- BaSc₃Al₈ [P3m1]: DFT-PBEsol volume per atom 19.4 Å³/atom
- cadmium orthogermanate (Cd₂GeO₄) [C2/m], lattice fixed to that of Cd₂SnO₄: hybrid DFT (HSE06) minimum optical phonon frequency ω_min at the Γ point (imaginary modes negative) -119.8 cm-1
- La2TaNb3Rh4 [C222]: DFT (r2SCAN) calculated band-gap energy 0.00 eV
- HgBe2ZnS2Se2 [Cmm2]: DFT (r2SCAN) heat of formation -0.75 eV per atom
- InGaTe₂ [Cm]: DFT-PBEsol volume per atom 29.4 Å³/atom
- CdCu2ZnO4 [P-42m]: DFT (r2SCAN) (remark: doubtful: the cell and its end members may not have kept one structure) alloy formation enthalpy from the P-43m parent compounds Cd₃ZnO₄ and Cu₃ZnO₄ -43.25 meV per atom
- Lu₆NbO₁₂ [R-3]: DFT (r2SCAN) heat of formation -3.60 eV per atom
- GdTeCl [P4/nmm]: DFT (r2SCAN) θ_D^el 245.9 K